Calculated properties

Compound & Method & Remark & Result \\
\hline
gas-phase reaction Zr(NMe2)3(O2CH) → Zr(NMe2)3 + O2CH & r2SCAN-D4//PBE0-D3(BJ) & not checked against measurements; the functionals disagree widely & bond dissociation enthalpy, ΔH_298 504.5 kJ mol⁻¹ \\
gas-phase reaction Li(NMe2) → Li + NMe2 & ωB97M-V//PBE0-D3(BJ) & not checked against measurements & bond dissociation enthalpy, ΔH_298 241.9 kJ mol⁻¹; Δ$_{r}$G (298 K, 1 bar) 205 kJ mol⁻¹; Δ$_{r}$G (500 K, 1 bar) 180 kJ mol⁻¹; Δ$_{r}$G (700 K, 1 bar) 155 kJ mol⁻¹ \\